Computed values

r2SCAN meta-GGA run on Sc4Hf3O12 (space group P1) finished: magnetic moment = 0.00 μB/atom
r2SCAN meta-GGA run on Cd15SnTe16 (space group I-43m) finished: magnetic moment = 0.00 μB/atom
r2SCAN+rVV10 run on Ag5Hf2F13 (space group C2/m) finished: shear modulus = 15 GPa, Young's modulus = 41 GPa
r2SCAN meta-GGA run on Hf2TiC2 (space group C2/m) finished: density = 10.16 g/cm³, energy above competing phases = 50 meV/atom, cohesive energy = 7.40 eV/atom, states at Fermi level = 0.33 per eV per atom